Simulation summary

With DFT-HSE06, we obtain for Nb3I7Br (Cm) a calculated monolayer band gap of 1.00 eV. Calculations on monoclinic MgNiI4 (P2/m) with r2SCAN+U+rVV10 yield a calculated monolayer band gap of 1.92 eV, a calculated minimum vertical band gap of the free-standing layer of 1.99 eV and a calculated single-layer band gap including spin-orbit interaction of 1.75 eV.